First-principles data

## ScOsGe (space group P-62m), Si substituting for Ge (next to 6 Os and 3 Sc), 1 in 9
PBEsol results
electronic density of states near the Fermi level (within about 0.4 eV): 0.284 states/eV per atom

## Pd3Rh (space group I4/mmm, tetragonal), cobalt dopant on a palladium site (CoPd) (site 1 of 2), substitution level 1/24
PBEsol results
electronic density of states near the Fermi level (within about 0.4 eV): 1.576 states/eV per atom
near-E_F spin polarization: -5.06 %
net spin magnetic moment per cell: 10.9 μ_B
largest single-site spin moment (m_max): 2.117 μ_B

## BTe4Zr4 (space group C2/m, monoclinic), phosphorus dopant on a tellurium site (PTe) (4-fold site), substitution level 1/12
r2SCAN results
electronic density of states near the Fermi level (within about 0.4 eV): 0.357 states/eV per atom

## Fe7Co (space group I4/mmm), Ni substituting for Fe (site 1 of 3), 1 in 28
PBEsol results
electronic density of states near the Fermi level (within about 0.4 eV): 0.897 states/eV per atom
near-E_F spin polarization: 11.13 %
net spin magnetic moment per cell: 70.65 μ_B
largest single-site spin moment (m_max): 2.510 μ_B

## Co5Ni3 (space group Cmmm, orthorhombic)
PBEsol results
electronic density of states near the Fermi level (within about 0.4 eV): 1.104 states/eV per atom
near-E_F spin polarization: -65.21 %
largest single-site spin moment (m_max): 1.702 μ_B

## Ir7V (space group Fm-3m, cubic), neutral interstitial oxygen (O_{i}), 32-site supercell
vdW-DF results
electronic density of states near the Fermi level (within about 0.4 eV): 0.755 states/eV per atom

## AgCu2I4 (space group I-4), neutral Cu vacancy (site 2 of 2), 35-atom cell
PBEsol results
electronic density of states near the Fermi level (within about 0.4 eV): 0.780 states/eV per atom

## CGeNbZr (space group P-3m1, trigonal), neutral niobium-on-germanium antisite (NbGe), 32-site supercell
PBEsol results
electronic density of states near the Fermi level (within about 0.4 eV): 0.437 states/eV per atom

## GeMn4S8 (space group R-3m, rhombohedral), neutral germanium interstitial (Ge_{i}), 26-site supercell
r2SCAN+rVV10 results
electronic density of states near the Fermi level (within about 0.4 eV): 0.322 states/eV per atom
near-E_F spin polarization: 86.41 %
net spin magnetic moment per cell: 30.05 μ_B
largest single-site spin moment (m_max): 4.107 μ_B

## BaBiO3 (space group P-1), P substituting for Bi (site 2 of 2), 1 in 6
TM results
electronic density of states near the Fermi level (within about 0.4 eV): 0.057 states/eV per atom

## Mg3ScNi4 (space group P4/mmm), neutral Sc vacancy, 32-atom cell
r2SCAN results
remark: doubtful: the average over energy may be far from the value at the Fermi level itself, and can even change the other way
electronic density of states near the Fermi level (within about 0.4 eV): 0.509 states/eV per atom

## SCOC (space group I4/mmm, tetragonal), tellurium dopant on a chlorine site (TeCl), substitution level 1/10
HSEsol results
remark: doubtful
electronic density of states near the Fermi level (within about 0.4 eV): 0.119 states/eV per atom

## Al5Rh (space group I4/mcm, tetragonal), neutral aluminum vacancy defect (VAl) (2-fold site), 48-site supercell
r2SCAN results
electronic density of states near the Fermi level (within about 0.4 eV): 0.329 states/eV per atom

## Ga5RuU (space group P4/mmm, tetragonal), neutral ruthenium-on-gallium antisite (RuGa) (11-fold site), 28-site supercell
r2SCAN results
electronic density of states near the Fermi level (within about 0.4 eV): 0.608 states/eV per atom
net spin magnetic moment per cell: 0.004 μ_B
largest single-site spin moment (m_max): 2.070 μ_B

## Au4In3Sb (space group I4/mmm, tetragonal), neutral gold vacancy defect (VAu) (next to 4 In and 2 Sb), 32-site supercell
HSE06 results
remark: doubtful
electronic density of states near the Fermi level (within about 0.4 eV): 0.306 states/eV per atom

## Ag8Cu (space group P-3m1)
r2SCAN+SOC results
electronic density of states near the Fermi level (within about 0.4 eV): 0.252 states/eV per atom